Calculated properties

We ran GAM on Al2InScN4 in #160 and found that its bulk modulus K is 194 GPa.

When Co3MnRh2Ti6 in #107 is calculated with MACE-MPA-0 (machine-learned potential), the bulk modulus K is 167 GPa.

When Al4ScY in #216 is calculated with HISS, the bulk modulus K is 91 GPa.

When aluminum monoxycarbide (Al2CO) in #115 is calculated with PBEsol, the bulk modulus K is 156 GPa.

When Rh4Sb3AsSe4 in R3 is calculated with PBEsol, the bulk modulus K is 136 GPa.

We ran PET-OMAD-S+D3(BJ) (machine-learned potential) on CdCa3BaTe5 in #8 and found that its bulk modulus K is 43 GPa.

We ran PBEsol on Ga3In3N4As2 in #156 and found that its bulk modulus K is 102 GPa.

When SnInMg6 in #187 is calculated with MACE-MPA-0 (machine-learned potential), the bulk modulus K is 40 GPa.